First-principles data

| Compound | System | Functional | Remark | ¹¹⁵In C_Q [MHz] |
|---|---|---|---|---|
| amorphous oxide of In and Ga in the atomic ratio 3:1 | In atom (bonded to 6 O; 3.86 Å from the defect) at interstitial H (charge -1; as H on metal; nearest metals In at 1.8 Å, In at 2.0 Å, Ga at 2.9 Å, In at 3.1 Å and In at 3.3 Å) | LAK on r²SCAN geometries | such values missed their lab check, which had only other elements; a learned potential made the glass; usually not the lowest form at this charge | -141 |
| amorphous In-Ga-Zn-O (In:Ga:Zn = 10:1:1) | In atom (bonded to 5 O; 3.86 Å from the defect) at an O vacancy holding two H (charge 0; as two H on metals; the missing O was bonded to 2 Ga and 1 Zn; nearest metals Ga at 1.6 Å, Ga at 2.1 Å, Zn at 2.1 Å, Ga at 3.2 Å and In at 3.5 Å) | HSE06 on r²SCAN geometries | such values missed their lab check, which had only other elements; a learned potential made the glass; includes a lasting rearrangement of the glass | -247 |
| amorphous In2O3 | In atom (bonded to 6 O at 2.13 to 2.38 Å), defect-free, quenched sample 5 | LAK on r²SCAN geometries | such values missed their lab check, which had only other elements; a learned potential made the glass | 164 |
| amorphous In-Ga-Zn-O (In:Ga:Zn = 3:1:1) | In atom (bonded to 6 O at 2.07 to 2.35 Å) (the higher in coupling of 2 such), defect-free, quenched sample 7 | LAK on r²SCAN geometries | such values missed their lab check, which had only other elements; a learned potential made the glass; the sign means little, as η is near 1 | 201 |